Calculated properties

Crystal  System  Functional  Remark  Segregation energy at the most stable site, relative to a substitutional site in bulk NiSi (negative = favorable segregation) [eV]
Ru_Ni at the (101) twin boundary of MnP-type NiSi  area per solute atom of 1.01 nm²  PBEsol  not checked against measurements  0.11
Cu substituting for Si at the coincidence interface of Pnma NiSi(010) with Ta-terminated WC-type TaN(0001)  area per solute 1.42 nm², supercell with 5:19 surface cells, rotation angle 7.4°, in-plane strains in TaN of 3.5% and -3%  RPBE  not checked against measurements; an idealized interface, with no sites tried inside the TaN  -0.83